Simulation summary

r2SCAN+rVV10 predicts that HCl/GeO2(110) (rutile, 0.9 molecules nm⁻² adsorbed on the clean surface) (lateral cell area of 1.07 nm²) (remark: sensitive to the slab's thickness) has a mean Bader charge per added chlorine atom bonded to 1 Ge of -0.57 e and an average Cl–Ge distance for added Cl with 1 bonded Ge neighbours of 2.233 Å.

r2SCAN+rVV10 gives F-adsorbed Rh(100) (θ = 0.9 F/nm², initially adsorbate-free surface) (lateral cell area of 1.15 nm²) (remark: its electronic state is in doubt) a mean Bader charge per added fluorine atom bonded to 2 Rh of -0.64 e and an average F–Rh distance for added F with 2 bonded Rh neighbours of 2.086 Å.

r2SCAN+rVV10 predicts that initially bare tetragonal SrTiO3(001), TiO2-ended, after replacing 2.5 O per nm² by 2 F each (1.21 nm² cell) has a mean QTAIM charge of added F bound to 2 Sr and 2 Ti of -0.81 e, a mean F-Sr bond length for added F bonded to 2 Sr and 2 Ti of 2.593 Å and a mean F-Ti bond length for added F bonded to 2 Sr and 2 Ti of 2.152 Å.

r2SCAN+rVV10 predicts that the initially clean β-Si3N4(10-10) surface after adsorption of 4.5 HBr molecules per nm² (lateral cell area of 1.32 nm²) (remark: a rebuilt layer, which a real surface needn't reach) has a mean Bader charge per added hydrogen atom bonded to 1 N of 0.41 e and an average H–N distance for added H with 1 bonded N neighbours of 1.012 Å.

r2SCAN+rVV10 gives a rearranged fluorinated (-111)-oriented monoclinic HfO2 surface with F, after adsorption of 6.1 × 10¹⁴ HF molecules/cm² (lateral cell area of 1.31 nm²) (remark: a rebuilt layer, which a real surface needn't reach) a mean Bader charge per added fluorine atom bonded to 1 Hf of -0.72 e and an average F–Hf distance for added F with 1 bonded Hf neighbours of 1.934 Å.

r2SCAN+rVV10 gives HF/hydroxylated m-ZrO2(001), θ(HF) = 0.9 nm⁻², bridging OH before adsorption 7.5 nm⁻² (lateral cell area of 1.07 nm²) a mean Bader charge per added hydrogen atom bonded to 1 O of 0.61 e and an average H–O distance for added H with 1 bonded O neighbours of 0.965 Å.

r2SCAN+rVV10 predicts that O-adsorbed Ag(100) (θ = 24.1 O/nm², initially adsorbate-free surface) (lateral cell area of 1.33 nm²) (remark: a rebuilt layer, which a real surface needn't reach; the slab may be too thin) has a mean atoms-in-molecules (AIM) charge on added O attached to 4 Ag and sitting more than 0.6 Å below the highest of them of -1.00 e and a mean oxygen–silver bond length for added oxygen that is 4-fold coordinated by silver and sits over 0.6 Å below at least one of those atoms of 2.090 Å.

r2SCAN+rVV10 gives Ge(110), with one H on each top Ge atom, after adsorbing 26.5 O per nm² (1.36 nm² cell) (remark: a rebuilt layer, which a real surface needn't reach) a mean Bader charge per added oxygen atom bonded to 2 Ge of -1.27 e and an average O–Ge distance for added O with 2 bonded Ge neighbours of 1.777 Å.

r2SCAN+rVV10 gives the previously adsorbate-free (111) face of Cu2O loaded with 7.3 HBr per square nanometer (lateral cell area of 1.24 nm²) (remark: a rebuilt layer, which a real surface needn't reach) a mean Bader charge per added bromine atom bonded to 2 Cu of -0.51 e and an average Br–Cu distance for added Br with 2 bonded Cu neighbours of 2.369 Å.

r2SCAN+rVV10 gives initially bare GaAs(110), after adsorbing 2.2 HBr per nm² (1.35 nm² cell) a mean Bader charge per added bromine atom bonded to 1 Ga of -0.55 e and an average Br–Ga distance for added Br with 1 bonded Ga neighbours of 2.334 Å.

r2SCAN+rVV10 gives hydroxylated α-Al2O3(1-102), with 4.1 terminal OH and 4.1 bridging OH per nm², after replacing 8.2 OH per nm² by Cl (lateral cell area of 1.22 nm²) (remark: a rebuilt layer, which a real surface needn't reach; the starting surface has a lower form) a mean Bader charge per added chlorine atom bonded to 2 Al of -0.83 e and an average Cl–Al distance for added Cl with 2 bonded Al neighbours of 2.343 Å.

r2SCAN+rVV10 predicts that α-quartz SiO2(10-10) with 7.6 vicinal silanols per nm², after replacing 2.3 OH per nm² by F (1.31 nm² cell) has a mean Bader charge per added fluorine atom bonded to 1 Si of -0.86 e and an average F–Si distance for added F with 1 bonded Si neighbours of 1.578 Å.